DFT results

Formula, Space group, experiment, Theory, Raman efficiency of the most intense line above 50 cm⁻¹ [10⁻⁹ per cm and steradian], Total Raman scattering efficiency above 50 cm⁻¹ (excluding LO modes) [10⁻⁹ per cm and steradian], Area fraction of the strongest peak in the Raman spectrum [%], Maximum zone-center phonon frequency without the nonanalytic correction [cm-1]
orthorhombic-I ZrO2, -, "ZrO2 (monoclinic, P21/c): highest zone-centre phonon = 757 cm⁻¹ (highest Raman-active mode, Raman spectroscopy)", r2SCAN, 105.0, 894.2, 12, 793
LiSi6N4, #9, -, r2SCAN, 87.4, 1098.4, 8, 1208